PbSn4HgSe6 (P2/m, #10) by DFT-r2SCAN -> formation energy -0.4 eV/atom
LaYAl2O6 (P4/mmm, #123) by DFT-PBEsol -> formation energy -3.4 eV/atom
Hf2Ta3Si4 (P21/c, #14) by DFT-PBEsol -> formation energy -0.8 eV/atom
HgLi2AcBi2 (P-3m1, #164) by SCAN -> formation energy -0.7 eV/atom
Ir2ZnGa (Fm-3m, #225) by vdW-DF-cx -> formation energy -0.4 eV/atom
Pb2ScTaO6 (Pmm2, #25) by SCAN+rVV10 -> formation energy -2.6 eV/atom
ScAlGe (Cmcm, #63) by RPA@r²SCAN -> formation energy -0.6 eV/atom
Sr2ZrPbO6 (Pmna, #53) by DFT-PBEsol -> formation energy -2.6 eV/atom